Computed values

Formula; Space group; System; Functional; Remark; Result
CH2CHC(O)CHCCHC(a) → CH2CHCO(a) + CHCCHC(a) on the rhodium (111) surface; -; -; rev-vdW-DF2; this method missed its lab check; E_TS − E_IS, with the adsorbed reactant as initial state 1.06 eV
the asymmetric 35.4° grain boundary (1 -4 1)/(-11 -4 5) (Σ27) in fcc Au; -; -; PBEsol with spin–orbit coupling + Landauer transport; "the same calculation in r2SCAN missed its lab check; a form of nearly equal energy has another resistance"; "RA product 0.261 fΩ m²; average electron reflection coefficient, incident from the (1 -4 1) grain 19.0 %; average electron reflection coefficient, incident from the (-11 -4 5) grain 18.3 %; area-normalized Landauer conductance 0.7124 ×10¹⁵ S/m²"
clean Al(111); -; F atom (bonded to Al of the surface) of adsorbed atomic F, coverage 0.91 per nm²; r2SCAN on r2SCAN+rVV10 geometries; -; "ground-state Bader charge of F -0.89 e; QTAIM charge of F in the presence of the core hole, including the hole's charge -0.08 e; change in adsorbate Bader electron population from the ground state to the core-hole state (overestimates electron transfer) 0.20"
Ru(0001), with a full layer of H in fcc hollows; -; reaction SiMe3(NMe2) → SiMe3* + NMe2* (SiMe3(NMe2) = (dimethylamino)trimethylsilane), 1.01 nm² cell; optB88-vdW//r2SCAN+rVV10; not checked against measurements; ΔE_rxn (separated reactants → adsorbed products) 0.65 eV
Ru-decorated Σ17 [001](530) symmetric tilt GB of bcc-Mo; -; substituting for Mo, 3.46 solute atoms per nm²; LAK + Landauer transport; "the same calculation in r2SCAN missed its lab check on pure metals' clean boundaries; the solute changed the boundary's structure; may not be converged"; "additional specific resistance due to the solute -0.086 fΩ m²; RA product 0.850 fΩ m²; mean electron reflectivity 49.6 %; area-normalized Landauer conductance 0.5830 ×10¹⁵ S/m²"
the intermediate in the aqueous oxidation of the Si-H bond of SiH(GeH3)F-H (a cluster model of SiGe) by peracetic acid; -; "3 further explicit waters, etchant at 1 mol/L, multistep oxidation; at this point: adduct"; ωB97M-V/SMD//B3LYP-D4; -; "Wiberg bond index (WBI) for the Si-H bond to the departing group 0.88; charge of the central Si in Knizia's intrinsic atomic orbital scheme 0.96 e; q_IAO(leaving H) -0.19 e; Wiberg index of the Si–O bond just formed 0.37"
HfO2; Pca21; vacancy of Hf, net spin 1 μB at charge -3 and 0 μB at charge -4, in a metastable form at charge -4; hybrid DFT (HSE06); one charge is never the lowest (negative U); "ΔQ in the one-dimensional configuration coordinate diagram (-3/-4) 3.72 amu^½ Å; largest atomic displacement between the -3 and -4 charge states 0.27 Å"
amorphous GaZnO_x (Ga/Zn = 5/1); -; "Ga atom (bonded to 4 O; 3.85 Å from the defect) (the lower in shift of 2 such) at interstitial H (charge +1; as a hydroxyl; nearest metals Ga at 2.5 Å, Ga at 2.5 Å, Zn at 2.6 Å, Zn at 2.9 Å and Ga at 3.1 Å)"; DFT (r2SCAN); "not checked against measurements; a learned potential made the glass; without the cell's charged background, about 0.2 eV higher per unit of positive charge; with the core hole its sign may differ"; "initial-state Ga 1s core-level binding energy shift relative to the Ga average in the defect-free film -0.22 eV; defect-induced initial-state shift in the Ga 1s binding energy of the same atom 0.12 eV"
lead telluride (PbTe); Fm-3m; cleavage along the (110) plane, with a stepped cut in a cell of 6.54 × 9.24 Å; r2SCAN+rVV10 on r2SCAN geometries; not checked against measurements; ideal work of separation to form two relaxed surfaces in the most favorable configuration found with r2SCAN 0.876 J m-2
silicon (Si); -; substitutional N dopant next to an O interstitial defect, charge +1, Cs symmetry, atom: the defect's O, with 2 Si as neighbours; DFT (r2SCAN); -; "highest single-atom vibrational wavenumber with all other atoms frozen 981 cm⁻¹; second-highest vibrational wavenumber from the single-atom partial Hessian (all other atoms frozen) 283 cm⁻¹; lowest vibrational wavenumber from the single-atom partial Hessian (all other atoms frozen) 181 cm⁻¹"
reduced-density amorphous InGaZnO4 (ρ = 4.75 g cm⁻³); -; "Ga atom (neighbours O at 1.79, 1.83 and 1.88 Å; H at 1.57 Å; nearest metal Ga at 3.00 Å; 1.57 Å from the defect) at interstitial H (charge -1; as H on metal; nearest metals Ga at 1.6 Å, In at 2.3 Å, Zn at 2.7 Å, Ga at 3.0 Å and Ga at 3.0 Å)"; LAK on r2SCAN geometries; "such values missed their lab check; a learned potential made the glass; usually not the lowest form at this charge; includes a lasting rearrangement of the glass"; "C_Q(⁷¹Ga) 21.6 MHz; EFG asymmetry parameter η 0.82"
4H-silicon carbide; -; Rh interstitial defect, net spin 0 μB at charge +3 and 1 μB at charge +2; HISS; such barriers missed their lab check, and real ones can be far lower; "hole capture barrier E_b (classical, CCD, initial charge state q = +2) 0.04 eV; ΔE_b for h⁺ capture (Marcus), initial charge state +2 0.05 eV"